First-principles data

ωB97X-D3(BJ) predicts that gaseous LaCl2(NEtMe)⁺ (doublet, cation of: dichloro(ethylmethylamido)lanthanum) has a distance from central La to ligand Cl of 2.538 Å, an internuclear separation R(La–N) of 2.516 Å, a Cl–La–Cl angle of 114 deg, a smallest Cl–La–N bond angle of 92 deg and a maximum Cl-La-N angle of 93 deg. ωB97X-D3(BJ) predicts that gaseous LaCl3 (name: lanthanum trichloride) has a distance from central La to ligand Cl of 2.593 Å and a Cl–La–Cl angle of 119 deg.